r²SCAN+U and HSE06 predicts that orthorhombic magnesium iron vanadium oxide Mg$_{14}$FeVO$_{16}$ (space group Pmmm) has an electronic permittivity of 3.23, an ionic permittivity of 6.86, a refractive index of 1.80, a birefringence of 0.033, a reflectance below the gap of 0.081 and an electronic polarisability of 30.7 Å³ per formula unit.
DFT-HSE06 predicts that wurtzite-kesterite Cu$_2$S$_4$SiZn has an electronic permittivity of 6.01, a refractive index of 2.45, a birefringence of 0.044, a reflectance below the gap of 0.177 and an electronic polarisability of 21.4 Å³ per formula unit.
DFT-r2SCAN predicts that rhombohedral BiCa$_2$O$_6$Sb (space group R3) has an electronic permittivity of 4.46, an ionic permittivity of 13.5, a refractive index of 2.11, a birefringence of 0.010, a reflectance below the gap of 0.128 and an electronic polarisability of 18.2 Å³ per formula unit.
DFT-r2SCAN predicts that hexagonal molybdenum oxide MoO$_3$ (space group P6$_3$) has an electronic permittivity of 5.64, an ionic permittivity of 9.99, a refractive index of 2.37, a birefringence of 0.106, a reflectance below the gap of 0.166 and an electronic polarisability of 7.08 Å³ per formula unit. Experimentally, MoO3 (Pnma) has an electronic permittivity of 5.7 and a refractive index of 2.3.
DFT-HSE06 gives monoclinic Li$_2$O$_6$TeW (space group P2$_1$/c) an electronic permittivity of 3.67, a refractive index of 1.92, a birefringence of 0.179, a reflectance below the gap of 0.099 and an electronic polarisability of 13.7 Å³ per formula unit.
DFT-HSE06 gives orthorhombic BMnO$_4$Pb (space group Pnma) an electronic permittivity of 4.42, a refractive index of 2.10, a birefringence of 0.179, a reflectance below the gap of 0.126 and an electronic polarisability of 11.1 Å³ per formula unit.
DFT-r2SCAN gives ScVO2(SeO3)2 (space group P21/c) an electronic permittivity of 3.89, an ionic permittivity of 8.38, a refractive index of 1.97, a birefringence of 0.100, a reflectance below the gap of 0.107 and an electronic polarisability of 19.1 Å³ per formula unit.
DFT-r2SCAN gives orthorhombic barium magnesium fluoride BaMgF$_4$ (space group Cmc2$_1$) an electronic permittivity of 2.23, an ionic permittivity of 8.34, a refractive index of 1.49, a birefringence of 0.028, a reflectance below the gap of 0.039 and an electronic polarisability of 6.02 Å³ per formula unit. In experiments on it, the refractive index is 1.45 (at 530 nm, least principal value).